Computed values

DFT-r2SCAN gives the metal with the most spin at an O vacancy holding one H (charge 0; with one electron trapped on metals) in amorphous Ga-Zn-O with Ga:Zn = 5:1 (remark: not checked against measurements; a learned potential made the glass; this method's Ga and In couplings were 30 to 70% too small in two measured radicals; the isotropic part lacks core polarization; such forms are almost never the stable ones; some sites may ionize in a larger cell; some sites aren't minima in HSE06) a mean ⁶⁹Ga Fermi-contact hyperfine coupling across 32 sites where that is Ga of 2310 MHz, a minimum Fermi contact coupling A<sub>iso</sub> of ⁶⁹Ga over the 32 sites where that is Ga of 959 MHz, a maximum Fermi contact coupling A<sub>iso</sub> of ⁶⁹Ga over the 32 sites where that is Ga of 4788 MHz, a ⁶⁹Ga isotropic hyperfine constant a<sub>iso</sub>, 1σ over 32 sites where that metal is Ga of 1084 MHz, an isotropic ⁶⁹Ga hyperfine coupling (mean over the 22 sites where it's bonded to 3 O) of 2340 MHz and an isotropic ⁶⁹Ga hyperfine coupling (mean over the 6 sites where it's bonded to 3 O and 1 H) of 2117 MHz.

HSE06 ΔSCF on r2SCAN geometries gives a Zn atom (neighbours O at 1.89, 1.98, 2.04 and 2.07 Å; nearest metal Ga at 2.70 Å; 3.66 Å from the defect) at an O vacancy (charge +2; the missing O was bonded to 2 In and 1 Ga; nearest metals In at 2.3 Å, In at 2.3 Å, Ga at 3.2 Å, Ga at 3.3 Å and Ga at 3.3 Å) in amorphous In-Ga-Zn-O (In:Ga:Zn = 1:1:2) (remark: not checked against measurements; a learned potential made the glass; includes a lasting rearrangement of the glass; without the cell's charged background, about 0.2 eV higher per unit of positive charge) a ΔBE(Zn 2p) relative to the Zn mean in the defect-free film of -0.13 eV.

DD-r2SCAN predicts that the gallium-hydrogen pair (Ga<sub>Si</sub>–H<sub>i</sub>) in alpha-quartz silicon(IV) oxide (in its lowest form at each charge) (remark: not checked against measurements) has a (+/0) CTL above the VBM of 1.93 eV, a rate of change with pressure of E<sub>T</sub> − E<sub>V</sub> for the (+1/0) level of 18 meV/GPa and a pressure dependence of the (+1/0) level depth below E<sub>C</sub>, d(E<sub>C</sub> − E<sub>T</sub>)/dP of 111 meV/GPa.

RPBE-D3(0) on r2SCAN+rVV10 geometries gives a lone F atom on monolayer h-BN (free-standing) with an SW (5-7-7-5) defect (the relaxed defect's two sides differ, and one is called the upper, at its deepest site) (remark: bonds of the sheet break open; new bonds form within the sheet; the atom heals the defect) a total magnetic moment μ<sub>tot</sub> (spin contribution) of 1 μ_B.

PBEsol on HSE06 geometries predicts that Pd on Al's site in wurtzite AlN in P63mc (charge -1, spin 1, about Cs symmetry, nucleus: Al with 4 N at 1.84 to 1.90 Å, 3.17 Å from the atom with the most spin, mean of 2 alike) (remark: the isotropic part lacks core polarization) has a ²⁷Al Fermi contact coupling A<sub>iso</sub> of -4.40 MHz and an axial part b of the aluminum-27 hyperfine interaction (A∥ = A<sub>iso</sub> + 2b) of 0.34 MHz.

RPBE on r2SCAN geometries predicts that vacancy-assisted tin migration in niobium(III) nitride in P-6m2 (on Nb's site, paired with a vacancy of Nb) (remark: the same calculation in r2SCAN missed its lab check) has an extrinsic diffusion activation energy (fixed vacancy concentration) of 2.70 eV.

DFT-PBEsol gives the band of the bend of SiH bonded to two Ge and Si (the higher in wavenumber of 2 such; one mode per cell) at the reacting site before the step Cl* + H* → HCl(g) (at neighbouring atoms of two dimers in one row (Si-Cl and Si-H)) on otherwise clean Si0.25Ge0.75(001)-2×1 (2.5 nm² cell) a harmonic frequency of 576 cm-1.

transition-state theory on r2SCAN+rVV10 gives the reaction H2O(g) + CH3* → OH* + CH4(g) (exchange with a surface group; the molecule's H atom bonds to the surface group's C atom, and the rest of the molecule stays on the surface) at a surface Ga atom on otherwise hydrogen-covered GaN(0001) surface (H on three top atoms in four, a neighbouring Ga bears H, 1.05 nm² cell) (remark: not checked against measurements) a decadic logarithm of the rate per available site in 1/s, from the gas phase over the barrier, at 1 Torr and 900 °C of 4.7, a decadic logarithm of the rate per available site in 1/s, from the gas phase over the barrier, at 1 Torr and 1100 °C of 4.4, a lg(k/s⁻¹), adsorbed state → TS, at 700 °C of 9.1, a lg(k/s⁻¹), adsorbed state → TS, at 900 °C of 9.7 and a lg(k/s⁻¹), adsorbed state → TS, at 1100 °C of 10.2.